Computed values

Q: What does r²SCAN+rVV10 give for HCl adsorbed on α-quartz SiO2(10-10) with 7.6 vicinal silanols per nm² (molecularly adsorbed at 0.76 per nm²)?
A: The shortest hydrogen bond donated by the adsorbate's Cl-H group, H···O distance is 1.63 angstrom and the largest Cl-H bond length change, adsorbed minus free molecule is 0.056 angstrom.

Q: What does r²SCAN+rVV10 give for MeOH adsorbed on Si(100)-(2×1), with one OH and one H on each dimer, and every OH on the same side of the row (coverage 0.85 per nm², intact)?
A: The shortest hydrogen bond donated by surface O-H groups, H···O distance is 1.65 angstrom, the largest O-H bond length change, adsorbed minus free molecule is 0.016 angstrom, the largest C-H bond length change, adsorbed minus free molecule is -0.007 angstrom and the largest C-O bond length change, adsorbed minus free molecule is 0.006 angstrom.

Q: What does r²SCAN+rVV10 give for MeNH2 adsorbed on β-Si3N4(0001) with 6.0 NH2 and 6.0 NH per nm² (molecularly adsorbed at 0.67 per nm²)?
A: The shortest H···N hydrogen-bond distance in N-H···N, adsorbate as donor is 2.34 angstrom, the largest N-H bond length change, adsorbed minus free molecule is 0.005 angstrom, the largest C-H bond length change, adsorbed minus free molecule is 0.004 angstrom and the largest C-N bond length change, adsorbed minus free molecule is -0.003 angstrom.

Q: What does r²SCAN+rVV10 give for H2O on the hydroxylated (0001) face of alpha-phase Al2O3 bearing 15.3 bridging OH nm⁻² (molecularly adsorbed at 0.73 per nm²)?
A: The shortest H···O hydrogen-bond distance in O-H···O, adsorbate as donor is 1.66 angstrom and the largest O-H bond length change, adsorbed minus free molecule is 0.035 angstrom.

Q: What does r²SCAN+rVV10 give for NH3 adsorption on GaN(10-10) bearing Ga–OH and N–H terminations, one per top atom (molecularly adsorbed at 1.01 per nm²)?
A: The O-H(surf)···N hydrogen bond length (shortest, H···N) is 1.91 angstrom and the largest N-H bond length change, adsorbed minus free molecule is 0.010 angstrom.

Q: What does r²SCAN+rVV10 give for acetylacetone (enol) adsorbed on hydroxylated rutile SnO2(110), with 4.7 terminal OH and 4.7 bridging OH per nm² (molecularly adsorbed at 0.78 per nm²)?
A: The shortest hydrogen bond donated by surface O-H groups, H···O distance is 1.73 angstrom and the largest O-H bond length change, adsorbed minus free molecule is -0.017 angstrom.

Q: What does r²SCAN+rVV10 give for H2O on Si0.5Ge0.5(100) with mixed Si–Ge dimers, OH on the Si end and H on the Ge end, on alternate sides of the row (molecularly adsorbed at 0.82 per nm²) (remark: one random arrangement of the alloy)?
A: The shortest hydrogen bond donated by surface O-H groups, H···O distance is 1.72 angstrom and the largest O-H bond length change, adsorbed minus free molecule is 0.010 angstrom.

Task: estimate the r²SCAN+rVV10 result for hydroxylated anatase TiO2(001) (4.7 terminal OH per nm²) with adsorbed N2O (molecularly adsorbed at 0.78 per nm²) (remark: the real surface's reconstruction is left out).
Answer: O-H(surf)···N hydrogen bond length (shortest, H···N) 2.20 angstrom, largest N-O bond length change, adsorbed minus free molecule -0.002 angstrom and largest N-N bond length change upon adsorption -0.001 angstrom